anatase (TiO₂), Ga at the Ti position, on 1 of 10 sublattice sites
functional: PET-OMat-S (machine-learned potential)
substitution energy E_sub: 5.08 eV

α-Ga₄GeO₈, Si at the Ga position (6-fold site), on 1 of 8 sublattice sites
functional: revPBE
remark: doubtful: it includes the strain energy of another functional's geometry
substitution energy E_sub: -0.36 eV

Al₂YN₃ [P3̄m1], Zr at the Al position, on 1 of 8 sublattice sites
functional: GGA-PBE
substitution energy E_sub: -1.15 eV

Zr₃HfCN₃ [R3m], Sc at the Zr position (site 2 of 3), on 1 of 12 sublattice sites
functional: GGA-PBEsol
remark: doubtful: it includes the strain energy of another functional's geometry
substitution energy E_sub: -0.11 eV